Simulation summary

| crystal | space group | functional | result |
|---|---|---|---|
| Li2Sr2Al(PO4)3 | P21/c | r2SCAN shifted to the HSE06 gap | zero-frequency electronic refractive index 1.62; ε<sub>∞</sub> 2.62; n(589 nm) 1.63; Δn (long-wavelength limit) 0.007; optical anisotropy Δn (589 nm) 0.007; constringence 83 |
| Mg(ClO4)2·4H2O | C2/m | r2SCAN+rVV10 | EFG tensor eigenvalue V<sub>zz</sub> for Mg 1.92 ×10²¹ V/m²; electric field gradient asymmetry η at the magnesium nucleus 0.26; magnitude of the Mg quadrupole coupling constant 9.24 MHz; highest-frequency Mg NQR line 2.73 MHz; EFG tensor eigenvalue V<sub>zz</sub> for Cl -1.49 ×10²¹ V/m²; electric field gradient asymmetry η at the chlorine nucleus 0.44 |
| Ca<sub>3</sub>Au<sub>4</sub>In<sub>7</sub> | C2/m, monoclinic | r2SCAN meta-GGA | V/N 23.6 A^3/atom |
| C<sub>10</sub>H<sub>8</sub>N<sub>14</sub>O<sub>10</sub> | P-1, triclinic | r2SCAN+rVV10 | formation enthalpy -0.09 eV atom⁻¹ |
| Sr<sub>2</sub>Cu<sub>3</sub>Ga<sub>2</sub> | C2/m, monoclinic | r2SCAN meta-GGA | average volume of strontium atoms by Bader partitioning 20.9 Å³; average volume of copper atoms by Bader partitioning 20.2 Å³; average volume of gallium atoms by Bader partitioning 22.3 Å³ |
| NbPd<sub>2</sub>Au | Pmmn, orthorhombic | r2SCAN meta-GGA | average QTAIM charge of Nb 1.53 e; average QTAIM charge of Pd -0.42 e; average QTAIM charge of Au -0.69 e |
| NaCaMnCl5 | C2/c | HSE06 hybrid DFT | calculated bandgap energy 5.77 eV |
| double perovskite Sr<sub>2</sub>MgReO<sub>6</sub> | - | r2SCAN meta-GGA | magnitude of the Mg quadrupole coupling constant 0.330 MHz; highest-frequency Mg NQR line 0.099 MHz; EFG tensor eigenvalue V<sub>zz</sub> for Re -1.32 ×10²¹ V/m²; electric field gradient asymmetry η at the rhenium nucleus 0.00; magnitude of the Re quadrupole coupling constant 61.7 MHz; highest-frequency Re NQR line 18.5 MHz |
| La6CTe5 | C2/m | r2SCAN+rVV10 | C44 45.7 GPa; C55 47.1 GPa; C66 31.8 GPa; C15 -18.5 GPa; C25 19.8 GPa; C35 1.9 GPa |
| HfVGe | I4/mmm, tetragonal | r2SCAN meta-GGA | magnetic moment per atom 0.00 Bohr magnetons per atom |
| RhPtZnAl | P4mm, tetragonal | r2SCAN meta-GGA | bare Drude plasma energy 5.31 eV; lowest principal unscreened plasma frequency 4.28 eV; lowest bulk plasmon energy 19.73 eV; quasi-static Q<sub>LSPR</sub> (−ε<sub>1</sub>/ε<sub>2</sub>) at 633 nm 0.19; solar-weighted absorptance of an optically thick sample 39 %; visible light transmittance of a 10 nm film 31 % |
| Ca<sub>4</sub>Pd<sub>4</sub>Si<sub>3</sub> | C2/c, monoclinic | r2SCAN meta-GGA | average volume of calcium atoms by Bader partitioning 13.7 Å³; average volume of palladium atoms by Bader partitioning 24.9 Å³; average volume of silicon atoms by Bader partitioning 21.4 Å³ |